First-principles data

Within MS0, neutral oxygen in an interstitial position (O_i) in BaGa (R-3m) (28-site supercell) (remark: doubtful: the moment doesn't fit the electron count, so bands are partly filled on this k-mesh) is found to have a M_tot per cell of 1 μB and a maximum spin magnetic moment on a single atom of 0.011 μB.

Nitrogen incorporated on the oxygen sublattice (NO) in Ni2SiO4 spinel (sublattice concentration 1/16) was studied in DFT (r2SCAN), where its M_tot per cell equals 15 μB and its maximum spin magnetic moment on a single atom equals 1.680 μB.

Mercury incorporated on the aluminum sublattice (HgAl) in AgCd2AlS4 (I-42m) (sublattice concentration 1/4) was studied in hybrid DFT (HSE06) (remark: doubtful), where its M_tot per cell equals 1 μB.

Within DFT-PBEsol, arsenic incorporated on the zinc sublattice (AsZn) in Cu2ZnSiSe4 (Pmn21) (sublattice concentration 1/4) is found to have a M_tot per cell of 1 μB and a maximum spin magnetic moment on a single atom of 0.314 μB.

Within DFT (LDA), silicon incorporated on the tin sublattice (Si_Sn) in VPd9Sn2 (P4/mmm) (sublattice concentration 1/4) (remark: doubtful) is found to have a M_tot per cell of 1.846 μB.

Within DFT (r2SCAN), sulfur incorporated on the chlorine sublattice (SCl) in matlockite-type GdOCl (sublattice concentration 1/8) is found to have a M_tot per cell of 57 μB and a maximum spin magnetic moment on a single atom of 6.920 μB.

Tantalum incorporated on the silver sublattice (TaAg) in chalcopyrite AgAlSe2 (sublattice concentration 1/10) was studied in DFT-PBEsol, where its M_tot per cell equals 3.926 μB and its maximum spin magnetic moment on a single atom equals 1.686 μB.

Within DFT (LDA), fluorine incorporated on the oxygen sublattice (FO) in SrRu2O6 (P-31m) (sublattice concentration 1/18) is found to have a M_tot per cell of 1.02 μB and a maximum spin magnetic moment on a single atom of 0.477 μB.

Ca substituting for Mg in MgCe2Cu2 (P4/mbm) (1 in 6) was studied in PBEsol+SOC (remark: doubtful), where its M_tot per cell equals 1.829 μB.

Iridium incorporated on the zinc sublattice (Ir_Zn) (site 2 of 2) in alpha-Zn3V2O8 (sublattice concentration 1/6) was studied in r2SCAN+D3(BJ)-ATM, where its M_tot per cell equals 1 μB and its maximum spin magnetic moment on a single atom equals 0.342 μB.

Tungsten incorporated on the cadmium sublattice (WCd) in wurtzite-stannite Cu2CdSiS4 (sublattice concentration 1/4) was studied in DFT (r2SCAN), where its M_tot per cell equals 2 μB and its maximum spin magnetic moment on a single atom equals 0.982 μB.

Neutral titanium on the palladium site (TiPd) in Ti2Pd2GaBi (I-42d) (24-site supercell) was studied in DFT-PBEsol (remark: doubtful: the moment doesn't fit the electron count, so bands are partly filled on this k-mesh), where its M_tot per cell equals 3.812 μB and its maximum spin magnetic moment on a single atom equals 1.028 μB.

Cesium incorporated on the barium sublattice (CsBa) in Ba3W2O9 (R-3c) (sublattice concentration 1/6) was studied in PBEsol+SOC, where its M_tot per cell equals 0.999 μB, its maximum spin magnetic moment on a single atom equals 0.528 μB and its maximum absolute site-resolved orbital moment m_orb equals 0.011 μB.

Aluminum incorporated on the zinc sublattice (AlZn) (site 1 of 5) in HgZn5S3Te3 (P3m1) (sublattice concentration 1/15) was studied in SOGGA11 (remark: doubtful), where its M_tot per cell equals 0.478 μB and its maximum spin magnetic moment on a single atom equals 0.045 μB.

Within DFT (r2SCAN), a neutral fluorine monovacancy (VF) (site 1 of 3) in FrY2F7 (Cmmm) (30-site supercell) is found to have a M_tot per cell of 1 μB and a maximum spin magnetic moment on a single atom of 0.056 μB.

Within SCAN+rVV10, tantalum incorporated on the gallium sublattice (TaGa) in Ga2Te5 (I4/m) (sublattice concentration 1/8) is found to have a M_tot per cell of 1.996 μB and a maximum spin magnetic moment on a single atom of 1.119 μB.

Within DFT (r2SCAN), titanium incorporated on the strontium sublattice (TiSr) in tetragonal SrMoO4 (sublattice concentration 1/8) is found to have a M_tot per cell of 2 μB and a maximum spin magnetic moment on a single atom of 1.339 μB.

Bismuth incorporated on the tantalum sublattice (BiTa) in NiTa2O6 (P42/mnm) (sublattice concentration 1/8) was studied in TASK, where its M_tot per cell equals 8.008 μB and its maximum spin magnetic moment on a single atom equals 1.715 μB.

Within TM, a neutral O interstitial in Fr2AgSbCl6 (Fm-3m) (30-atom cell) is found to have a M_tot per cell of 2 μB.

Within PBEsol+U, sodium incorporated on the titanium sublattice (NaTi) in antiferrodistortive SrTiO3 (sublattice concentration 1/8) (remark: doubtful: the moment doesn't fit the electron count, so bands are partly filled on this k-mesh) is found to have a M_tot per cell of 1.535 μB and a maximum spin magnetic moment on a single atom of 0.188 μB.

Co substituting for Sn in chalcopyrite ZnSnP2 (I-42d) (1 in 8) was studied in SCAN, where its M_tot per cell equals 1 μB and its maximum spin magnetic moment on a single atom equals 1.339 μB.

A neutral Mg vacancy in MgSe2 (Pnnm) (24-atom cell) was studied in optB88-vdW (remark: doubtful), where its M_tot per cell equals 0.000 μB.

Within r2SCAN+D3(BJ), Mg6W3O14N (P1) (far pair) is found to have a M_tot per cell of 2 μB and a maximum spin magnetic moment on a single atom of 0.676 μB.

Within DFT (r2SCAN), indium incorporated on the tin sublattice (InSn) (site 1 of 3) in HfSn3O8 (Cm) (sublattice concentration 1/9) is found to have a M_tot per cell of 1 μB and a maximum spin magnetic moment on a single atom of 0.539 μB.

Within LDA+U, a neutral bismuth monovacancy (v_Bi) in alpha-PbBiVO5 (32-site supercell) is found to have a M_tot per cell of 1.001 μB and a maximum spin magnetic moment on a single atom of 0.223 μB.

Within DFT (r2SCAN), niobium incorporated on the vanadium sublattice (Nb_V) in MgVO3 (Cmcm) (sublattice concentration 1/8) is found to have a M_tot per cell of 8 μB and a maximum spin magnetic moment on a single atom of 0.848 μB.

A neutral chlorine interstitial (Cl_i) in MnNiCl6 (P-31m) (24-site supercell) was studied in rVV10, where its M_tot per cell equals 16 μB and its maximum spin magnetic moment on a single atom equals 3.475 μB.

Within r2SCAN+rVV10, magnesium incorporated on the manganese sublattice (MgMn) in Heusler MnCu2In (sublattice concentration 1/8) (remark: doubtful) is found to have a M_tot per cell of 28.26 μB.

Within r2SCAN+rVV10, iron incorporated on the molybdenum sublattice (FeMo) (site 1 of 3) in WMo3S6Te2 (Pm) (sublattice concentration 1/6) is found to have a M_tot per cell of 2 μB and a maximum spin magnetic moment on a single atom of 2.576 μB.

Cobalt incorporated on the lithium sublattice (CoLi) (site 2 of 2) in Li2ScRhO4 (P2/m) (sublattice concentration 1/8) was studied in DFT (r2SCAN), where its M_tot per cell equals 0.005 μB and its maximum spin magnetic moment on a single atom equals 0.597 μB.

Within DFT (r2SCAN), neutral lithium in an interstitial position (Li_i) in BaCuO6I (P312) (54-site supercell) is found to have a M_tot per cell of 11 μB and a maximum spin magnetic moment on a single atom of 0.994 μB.

Within DFT-PBEsol, a neutral cesium monovacancy (VCs) in CsKSiH6 (F-43m) (72-site supercell) (remark: doubtful) is found to have a M_tot per cell of 0.223 μB and a maximum spin magnetic moment on a single atom of 0.006 μB.